Computed values

- RbScO₂ (P6₃/mmc, hexagonal): DFT-r2SCAN lowest Γ-point phonon frequency excluding acoustic modes (imaginary reported as negative) 69.93 cm^-1
- Sr₄SnAs (Cmcm, orthorhombic): DFT-PBEsol (remark: without LO-TO splitting) highest-frequency Γ mode without LO–TO splitting 162 cm^-1
- CuSiSO2 (Pmc21), at 4 GPa: HSE06+D3(BJ) (remark: doubtful: it relaxed to a cell whose proportions differ from the given one's by over 8%) average volume per atom 12.6 A^3/atom
- Nb₂Ru₃Co (R3̄m, rhombohedral): MACE-MPA-0 (machine-learned potential) average volume per atom 14.8 A^3/atom
- InAlPAs (Pmm2, orthorhombic): DFT-PBEsol lowest Γ-point phonon frequency excluding acoustic modes (imaginary reported as negative) 76.88 cm^-1, orientation-averaged phonon thermal conductivity at 300 K 25.00 W/(m K), mean κ_lat of the monoisotopic crystal at T = 300 K 25.06 W/(m K)
- Ti₄C₂SbAs (P6̄m2, hexagonal): PET-OMat-S (machine-learned potential) (remark: without LO-TO splitting) highest-frequency Γ mode without LO–TO splitting 562 cm^-1
- Ra₂LaOsO₆ (Fm3̄m, cubic): DFT-HSE06 (remark: not the ground state) computed Eg 1.82 eV
- NaPSSe₂ (Immm, orthorhombic): DFT-HSE06 computed lowest direct bandgap 2.058 eV
- CaRuAs (P-6m2): MS2 (remark: doubtful: it includes the strain energy of another functional's geometry) enthalpy of formation -0.41 eV/atom
- SrCaTi₂F₁₀ (C2, monoclinic): SevenNet-0+D3(BJ) (machine-learned potential) arithmetic mean of the Voigt and Reuss shear moduli 22.05 GPa, Young's modulus E in the Hill approximation 59.31 GPa, highest Γ-point phonon frequency of the simulation cell 558.8 cm^-1, ΔE_mix vs. C2/c CaTiF₅ and C2/c SrTiF₅ 0.411 meV per atom, Poisson's ratio (Voigt–Reuss–Hill average) 0.344, polycrystalline P-wave velocity 5.473 km/s
- Ge₂Si₃ (R3̄m, rhombohedral): DFT-PBEsol average volume per atom 21.0 A^3/atom
- Pb₅S₃Se₂ (R3̄m, rhombohedral), -1.5% uniaxial strain along [0001]: DFT-r2SCAN cell length a 4.304 angstrom, lattice parameter c 51.66 angstrom, ρ_calc 7.757 g cm⁻³, mean nearest-neighbour distance 3.015 angstrom, shortest S nearest-neighbour distance 2.992 angstrom, d_max from S to its first coordination shell 2.996 angstrom